Relaxed structures from a DFT study of interstitial V at the 30° Shockley partial in Si (Fd-3m)

They can include metastable forms and reference structures, such as a clean host or a free molecule. Learned potentials proposed many of the starting structures, and made any amorphous part.

The defect in the dipole's cell (Si576V, charge +1, net moment 4 μB), relaxed in r2SCAN:
577
Lattice="20.5541 -18.8822 0.9265 19.5229 18.8822 -0.7957 0 0 15.3992" pbc="T T T"
Si 11.993 9.031 -0.316
Si 27.567 9.828 -0.266
Si 16.501 5.888 -0.151
Si 25.382 6.675 -0.177
Si 25.362 9.024 -0.184
Si 14.234 9.809 -0.201
Si 14.26 12.177 -0.179
Si 16.551 3.532 -0.086
Si 23.228 3.53 -0.074
Si 23.174 5.883 -0.125
Si 18.726 6.667 -0.123
Si 18.708 9.024 -0.138
Si 20.931 9.806 -0.134
Si 20.94 12.162 -0.104
Si 23.159 12.95 -0.131
Si 16.502 12.952 -0.114
Si 23.194 15.306 -0.064
Si 21.02 2.742 -0.047
Si 16.559 15.311 -0.039
Si 18.802 16.106 -0.015
Si 12.379 -0.41 0.139
Si 18.918 -0.396 0.083
Si 14.551 0.39 0.066
Si 21.126 0.39 0.063
Si 25.739 -2.736 0.228
Si 12.42 -2.777 0.264
Si 28.087 -6.668 0.396
Si 10.287 -6.033 0.434
Si 10.282 -3.725 0.435
Si 30.375 -3.474 0.37
Si 30.328 -5.86 0.5
Si 8.047 -6.723 0.555
Si 5.877 -2.773 0.671
Si 32.622 -2.711 0.829
Si 5.952 -0.392 0.849
Si 3.787 0.409 0.941
Si 39.553 -0.408 1.068
Si 37.364 0.398 1.12
Si 4.064 2.764 1.163
Si 6.333 3.529 1.243
Si 32.829 -0.37 1.278
Si 6.377 5.894 1.318
Si 33.117 3.609 1.431
Si 33.133 5.949 1.478
Si 8.627 6.645 1.518
Si 30.907 2.874 1.644
Si 28.702 6.724 1.606
Si 28.688 9.062 1.63
Si 10.874 9.842 1.583
Si 9.186 -0.624 1.716
Si 10.95 2.694 1.679
Si 13.137 5.88 1.68
Si 26.506 5.908 1.737
Si 15.358 9.03 1.737
Si 13.174 3.516 1.761
Si 26.544 3.554 1.775
Si 19.843 5.881 1.811
Si 15.368 6.668 1.758
Si 22.06 6.664 1.8
Si 22.039 9.017 1.788
Si 17.59 9.809 1.784
Si 24.253 9.801 1.751
Si 24.254 12.15 1.776
Si 17.608 12.168 1.814
Si 19.837 12.953 1.83
Si 28.829 -0.376 1.931
Si 24.503 0.388 1.935
Si 17.68 2.744 1.862
Si 24.352 2.744 1.853
Si 19.897 3.527 1.867
Si 19.887 15.31 1.902
Si 22.113 16.107 1.884
Si 15.596 -0.399 2.04
Si 22.285 -0.396 1.982
Si 11.246 0.368 2.036
Si 17.801 0.392 2.002
Si 17.966 -16.115 2.095
Si 20.192 -15.32 2.078
Si 20.239 -12.963 2.149
Si 20.153 -3.539 2.101
Si 15.721 -2.753 2.125
Si 22.363 -2.749 2.089
Si 15.822 -12.157 2.203
Si 22.469 -12.182 2.166
Si 15.82 -9.808 2.228
Si 22.483 -9.823 2.194
Si 18.036 -9.027 2.19
Si 24.716 -9.048 2.242
Si 18.01 -6.675 2.177
Si 24.7 -6.687 2.215
Si 13.569 -5.904 2.241
Si 20.227 -5.893 2.164
Si 13.524 -3.551 2.19
Si 26.863 -3.562 2.174
Si 29.155 -2.741 2.181
Si 11.388 -9.061 2.347
Si 26.937 -5.916 2.301
Si 9.169 -2.883 2.327
Si 30.895 0.612 2.259
Si 29.202 -9.854 2.401
Si 11.374 -6.724 2.37
Si 31.45 -6.653 2.472
Si 6.942 -5.955 2.5
Si 6.96 -3.617 2.546
Si 33.701 -5.905 2.665
Si 33.744 -3.542 2.744
Si 7.256 0.365 2.697
Si 36.014 -2.772 2.82
Si 2.717 -0.406 2.86
Si 0.526 0.399 2.912
Si 36.293 -0.417 3.038
Si 34.131 0.389 3.129
Si 7.478 2.706 3.151
Si 34.203 2.77 3.307
Si 32.033 6.724 3.423
Si 9.748 3.432 3.536
Si 29.815 3.735 3.539
Si 9.754 5.823 3.477
Si 29.791 6.042 3.543
Si 11.994 9.029 3.533
Si 11.988 6.648 3.578
Si 27.582 9.813 3.585
Si 14.318 2.736 3.727
Si 27.659 2.837 3.718
Si 16.495 5.884 3.699
Si 23.183 5.882 3.722
Si 18.721 6.665 3.727
Si 25.392 6.678 3.672
Si 18.707 9.023 3.711
Si 25.368 9.028 3.665
Si 14.232 9.813 3.65
Si 20.931 9.807 3.715
Si 14.255 12.182 3.677
Si 20.946 12.164 3.743
Si 16.497 12.954 3.741
Si 23.167 12.952 3.716
Si 21.027 2.743 3.8
Si 16.543 3.526 3.766
Si 23.235 3.527 3.774
Si 16.549 15.314 3.819
Si 23.215 15.309 3.78
Si 18.789 16.107 3.84
Si 18.956 -0.395 3.917
Si 25.547 -0.419 3.915
Si 14.439 0.387 3.948
Si 21.161 0.391 3.898
Si 27.721 0.488 3.851
Si 21.276 -16.115 3.996
Si 16.887 -15.312 4.044
Si 23.519 -15.322 4.021
Si 16.842 -3.539 4.05
Si 19.049 -2.748 4.023
Si 12.226 -0.428 4.046
Si 16.917 -12.956 4.11
Si 23.575 -12.963 4.095
Si 19.137 -12.174 4.084
Si 19.141 -9.818 4.113
Si 21.365 -9.041 4.116
Si 21.336 -6.687 4.099
Si 16.901 -5.891 4.103
Si 23.565 -5.924 4.129
Si 23.415 -3.574 4.052
Si 12.414 -2.774 4.122
Si 25.61 -2.827 4.09
V 27.91 -2.009 4.146
Si 25.818 -12.19 4.161
Si 12.51 -9.828 4.244
Si 25.841 -9.823 4.182
Si 14.714 -9.026 4.163
Si 14.691 -6.677 4.154
Si 28.083 -9.049 4.299
Si 28.09 -6.671 4.254
Si 10.244 -5.913 4.292
Si 10.223 -3.552 4.299
Si 30.342 -3.449 4.292
Si 8.045 -6.723 4.407
Si 30.318 -5.84 4.36
Si 5.918 -2.791 4.513
Si 6.132 -0.429 4.636
Si 32.623 -2.717 4.661
Si 3.924 0.392 4.745
Si 30.96 0.646 4.705
Si 32.995 -0.391 5.03
Si 39.493 -0.407 4.957
Si 37.301 0.399 5.023
Si 4.084 2.755 5.002
Si 6.347 3.518 5.076
Si 6.386 5.886 5.159
Si 33.146 3.625 5.255
Si 33.145 5.96 5.325
Si 30.945 2.89 5.378
Si 8.632 6.643 5.363
Si 10.875 9.839 5.429
Si 10.922 2.68 5.544
Si 13.127 5.868 5.533
Si 28.698 6.726 5.509
Si 28.688 9.063 5.506
Si 13.158 3.501 5.615
Si 26.499 5.909 5.597
Si 15.361 6.66 5.608
Si 22.062 6.663 5.646
Si 15.357 9.023 5.585
Si 22.038 9.016 5.635
Si 17.59 9.804 5.632
Si 24.252 9.799 5.6
Si 24.249 12.147 5.629
Si 17.684 2.745 5.707
Si 24.347 2.734 5.704
Si 19.9 3.528 5.714
Si 26.535 3.556 5.655
Si 19.845 5.882 5.657
Si 17.612 12.164 5.66
Si 19.842 12.952 5.676
Si 19.895 15.309 5.744
Si 22.123 16.108 5.723
Si 15.632 -0.4 5.845
Si 29.058 -0.303 5.767
Si 17.828 0.393 5.823
Si 24.453 0.375 5.834
Si 20.184 -15.318 5.935
Si 22.247 -0.401 5.852
Si 17.956 -16.114 5.955
Si 20.236 -12.96 6.003
Si 22.466 -12.174 6.02
Si 15.831 -12.149 6.05
Si 22.486 -9.814 6.046
Si 18.038 -9.024 6.043
Si 18.01 -6.673 6.032
Si 20.227 -5.894 6.021
Si 13.531 -3.555 6.04
Si 20.156 -3.54 5.965
Si 15.727 -2.753 5.968
Si 22.367 -2.751 5.988
Si 11.089 0.348 5.986
Si 15.823 -9.802 6.079
Si 24.721 -9.035 6.095
Si 24.715 -6.669 6.073
Si 13.575 -5.907 6.084
Si 26.958 -5.891 6.149
Si 26.918 -3.529 6.076
Si 11.388 -9.065 6.174
Si 11.378 -6.729 6.171
Si 29.206 -2.69 6.226
Si 29.203 -9.857 6.251
Si 31.449 -6.659 6.32
Si 9.142 -2.873 6.305
Si 6.936 -5.958 6.354
Si 6.942 -3.621 6.425
Si 33.693 -5.897 6.52
Si 33.729 -3.528 6.603
Si 35.993 -2.762 6.676
Si 2.778 -0.405 6.656
Si 0.586 0.399 6.721
Si 7.09 0.394 6.651
Si 36.155 -0.399 6.934
Si 9.141 -0.62 6.96
Si 33.95 0.428 7.048
Si 7.448 2.724 7.021
Si 34.163 2.789 7.168
Si 9.747 5.828 7.331
Si 32.033 6.721 7.273
Si 9.733 3.441 7.392
Si 29.855 3.552 7.384
Si 29.833 5.913 7.389
Si 11.985 6.648 7.428
Si 11.995 9.028 7.381
Si 27.567 9.827 7.435
Si 16.501 5.888 7.548
Si 25.381 6.675 7.527
Si 25.362 9.024 7.516
Si 14.234 9.81 7.497
Si 14.261 12.177 7.519
Si 14.331 2.736 7.573
Si 27.665 2.776 7.566
Si 16.551 3.532 7.613
Si 23.228 3.523 7.624
Si 23.175 5.879 7.571
Si 18.726 6.667 7.576
Si 18.708 9.024 7.561
Si 20.931 9.806 7.565
Si 20.94 12.163 7.594
Si 23.159 12.95 7.568
Si 16.503 12.953 7.584
Si 23.193 15.306 7.634
Si 25.633 -0.401 7.737
Si 27.836 0.43 7.666
Si 21.019 2.74 7.652
Si 16.559 15.312 7.658
Si 18.802 16.107 7.682
Si 21.29 -16.115 7.839
Si 12.379 -0.411 7.838
Si 18.914 -0.398 7.779
Si 14.551 0.389 7.766
Si 21.12 0.387 7.761
Si 16.866 -15.315 7.9
Si 23.53 -15.324 7.861
Si 23.581 -12.965 7.938
Si 19.133 -12.173 7.936
Si 16.833 -3.537 7.904
Si 23.529 -3.54 7.911
Si 19.04 -2.75 7.88
Si 25.755 -2.746 7.95
Si 16.91 -12.957 7.963
Si 25.824 -12.196 8.004
Si 19.145 -9.816 7.963
Si 25.845 -9.827 8.03
Si 14.707 -9.031 8.015
Si 21.369 -9.034 7.968
Si 14.68 -6.681 8.008
Si 21.352 -6.676 7.951
Si 16.891 -5.891 7.956
Si 23.579 -5.896 7.98
Si 12.42 -2.778 7.964
Si 12.494 -9.815 8.095
Si 28.084 -9.048 8.149
Si 28.09 -6.668 8.108
Si 10.287 -6.033 8.134
Si 10.282 -3.725 8.135
Si 30.327 -5.856 8.211
Si 30.366 -3.467 8.197
Si 8.047 -6.724 8.255
Si 5.876 -2.773 8.37
Si 32.625 -2.713 8.543
Si 5.952 -0.392 8.548
Si 3.787 0.409 8.64
Si 39.553 -0.408 8.766
Si 37.363 0.399 8.82
Si 4.064 2.764 8.862
Si 6.333 3.529 8.942
Si 32.825 -0.371 8.985
Si 6.377 5.893 9.018
Si 33.119 3.613 9.134
Si 33.136 5.952 9.18
Si 8.627 6.644 9.218
Si 28.701 6.723 9.31
Si 28.688 9.06 9.331
Si 10.878 9.834 9.28
Si 9.186 -0.624 9.416
Si 10.95 2.694 9.379
Si 30.911 2.879 9.354
Si 13.138 5.878 9.379
Si 26.506 5.903 9.439
Si 15.359 9.03 9.435
Si 13.174 3.515 9.46
Si 26.547 3.55 9.493
Si 19.843 5.881 9.509
Si 15.368 6.667 9.457
Si 22.061 6.662 9.497
Si 22.039 9.016 9.486
Si 17.591 9.809 9.483
Si 24.253 9.802 9.45
Si 17.609 12.168 9.512
Si 24.253 12.15 9.475
Si 19.838 12.953 9.529
Si 24.476 0.392 9.642
Si 17.68 2.744 9.561
Si 24.351 2.745 9.551
Si 19.897 3.527 9.566
Si 19.887 15.31 9.6
Si 22.112 16.107 9.583
Si 15.596 -0.399 9.74
Si 22.272 -0.401 9.677
Si 28.836 -0.372 9.659
Si 11.247 0.368 9.736
Si 17.802 0.392 9.701
Si 17.967 -16.114 9.796
Si 20.192 -15.319 9.778
Si 20.24 -12.962 9.85
Si 20.175 -3.537 9.809
Si 15.721 -2.753 9.827
Si 22.392 -2.753 9.814
Si 15.824 -12.155 9.904
Si 22.47 -12.179 9.866
Si 15.822 -9.806 9.928
Si 22.486 -9.82 9.895
Si 18.038 -9.025 9.891
Si 24.718 -9.043 9.942
Si 18.013 -6.673 9.877
Si 24.707 -6.681 9.921
Si 13.569 -5.904 9.941
Si 20.231 -5.89 9.867
Si 13.523 -3.551 9.891
Si 26.903 -3.532 9.915
Si 11.387 -9.062 10.048
Si 26.939 -5.894 10
Si 9.168 -2.883 10.026
Si 29.121 -2.7 10.008
Si 30.897 0.619 9.965
Si 29.203 -9.856 10.102
Si 11.374 -6.724 10.07
Si 31.459 -6.667 10.17
Si 6.941 -5.955 10.199
Si 6.959 -3.617 10.245
Si 33.706 -5.907 10.364
Si 33.762 -3.544 10.448
Si 7.256 0.365 10.397
Si 36.024 -2.773 10.522
Si 2.717 -0.406 10.559
Si 0.526 0.399 10.611
Si 36.294 -0.417 10.739
Si 34.131 0.387 10.832
Si 7.478 2.706 10.85
Si 34.203 2.768 11.008
Si 32.029 6.721 11.124
Si 9.748 3.431 11.235
Si 29.794 3.722 11.243
Si 9.754 5.822 11.176
Si 29.789 6.03 11.244
Si 11.997 9.024 11.231
Si 11.99 6.644 11.277
Si 27.581 9.813 11.284
Si 14.318 2.737 11.427
Si 27.656 2.775 11.416
Si 16.495 5.884 11.399
Si 23.183 5.884 11.421
Si 18.722 6.665 11.426
Si 25.392 6.679 11.371
Si 18.707 9.023 11.41
Si 25.368 9.028 11.364
Si 14.234 9.811 11.35
Si 20.931 9.806 11.414
Si 14.258 12.18 11.376
Si 20.945 12.164 11.442
Si 16.499 12.953 11.442
Si 23.167 12.952 11.416
Si 27.695 0.408 11.549
Si 21.026 2.743 11.499
Si 16.544 3.526 11.466
Si 23.233 3.531 11.472
Si 16.556 15.312 11.52
Si 23.214 15.309 11.479
Si 18.793 16.106 11.541
Si 18.955 -0.395 11.617
Si 25.526 -0.4 11.612
Si 14.44 0.388 11.648
Si 21.158 0.39 11.597
Si 21.276 -16.116 11.695
Si 16.886 -15.312 11.744
Si 23.519 -15.322 11.721
Si 16.845 -3.539 11.749
Si 19.052 -2.749 11.722
Si 12.226 -0.428 11.746
Si 16.919 -12.956 11.81
Si 23.576 -12.963 11.794
Si 19.138 -12.172 11.784
Si 19.144 -9.815 11.812
Si 21.368 -9.035 11.816
Si 21.347 -6.678 11.8
Si 16.901 -5.891 11.803
Si 23.573 -5.9 11.828
Si 23.521 -3.544 11.76
Si 12.412 -2.773 11.821
Si 25.741 -2.747 11.798
Si 25.818 -12.19 11.86
Si 12.509 -9.831 11.944
Si 25.843 -9.823 11.881
Si 14.713 -9.027 11.863
Si 14.691 -6.678 11.854
Si 28.093 -6.664 11.949
Si 28.084 -9.044 11.998
Si 10.243 -5.913 11.992
Si 30.331 -5.845 12.049
Si 10.222 -3.552 11.998
Si 30.353 -3.456 11.981
Si 8.045 -6.723 12.107
Si 5.917 -2.791 12.212
Si 6.132 -0.429 12.335
Si 32.635 -2.732 12.359
Si 3.924 0.391 12.444
Si 30.942 0.616 12.419
Si 32.99 -0.402 12.728
Si 39.494 -0.408 12.657
Si 37.303 0.398 12.722
Si 4.084 2.755 12.701
Si 6.346 3.518 12.776
Si 6.386 5.886 12.858
Si 33.137 3.617 12.953
Si 33.142 5.954 13.024
Si 30.937 2.869 13.071
Si 8.631 6.642 13.062
Si 10.877 9.834 13.127
Si 10.923 2.68 13.244
Si 13.128 5.869 13.234
Si 28.697 6.726 13.206
Si 28.688 9.062 13.204
Si 13.159 3.501 13.316
Si 26.539 3.555 13.335
Si 26.5 5.906 13.293
Si 15.362 6.66 13.309
Si 22.062 6.663 13.345
Si 15.357 9.023 13.285
Si 22.038 9.016 13.335
Si 17.591 9.804 13.333
Si 24.252 9.799 13.299
Si 24.249 12.147 13.329
Si 28.994 -0.351 13.396
Si 17.685 2.746 13.408
Si 24.344 2.749 13.406
Si 19.901 3.528 13.413
Si 19.846 5.882 13.357
Si 17.613 12.163 13.361
Si 19.842 12.951 13.376
Si 19.897 15.308 13.445
Si 22.124 16.108 13.425
Si 15.633 -0.399 13.546
Si 17.83 0.394 13.524
Si 24.438 0.396 13.524
Si 20.184 -15.318 13.635
Si 22.245 -0.401 13.554
Si 17.956 -16.115 13.655
Si 20.236 -12.961 13.702
Si 15.828 -12.152 13.749
Si 22.466 -12.175 13.719
Si 22.485 -9.816 13.745
Si 18.038 -9.025 13.742
Si 18.011 -6.673 13.731
Si 20.227 -5.892 13.718
Si 13.529 -3.555 13.738
Si 20.168 -3.538 13.659
Si 15.725 -2.753 13.665
Si 22.383 -2.754 13.661
Si 11.089 0.349 13.686
Si 15.822 -9.804 13.778
Si 24.719 -9.038 13.793
Si 24.712 -6.675 13.766
Si 13.574 -5.907 13.783
Si 26.946 -5.885 13.842
Si 26.914 -3.518 13.754
Si 29.146 -2.687 13.812
Si 29.203 -9.857 13.948
Si 11.388 -9.065 13.873
Si 11.377 -6.729 13.871
Si 31.452 -6.668 14.01
Si 9.142 -2.872 14.004
Si 6.935 -5.957 14.054
Si 6.941 -3.621 14.124
Si 33.695 -5.902 14.22
Si 33.741 -3.533 14.298
Si 36.001 -2.764 14.377
Si 2.779 -0.405 14.356
Si 0.586 0.398 14.421
Si 7.09 0.394 14.35
Si 36.158 -0.4 14.634
Si 9.141 -0.62 14.66
Si 33.952 0.425 14.738
Si 7.448 2.724 14.72
Si 34.162 2.786 14.863
Si 9.746 5.829 15.03
Si 32.032 6.72 14.97
Si 9.733 3.441 15.092
Si 29.852 3.551 15.073
Si 29.833 5.912 15.085
Si 11.984 6.65 15.13
Si 27.662 2.776 15.249
Si 27.843 0.432 15.327
Si 14.331 2.736 15.273
Si 25.637 -0.388 15.416
Si 21.29 -16.116 15.538
Si 16.865 -15.316 15.598
Si 23.531 -15.325 15.561
Si 23.581 -12.966 15.637
Si 19.132 -12.174 15.635
Si 21.35 -6.677 15.648
Si 16.83 -3.537 15.599
Si 23.519 -3.541 15.601
Si 19.035 -2.75 15.568
Si 16.909 -12.958 15.662
Si 25.824 -12.197 15.704
Si 19.144 -9.817 15.662
Si 25.844 -9.828 15.727
Si 14.707 -9.031 15.713
Si 21.368 -9.035 15.666
Si 14.68 -6.682 15.706
Si 16.89 -5.891 15.653
Si 23.576 -5.898 15.673
Si 12.493 -9.816 15.793
Si 28.084 -9.048 15.846
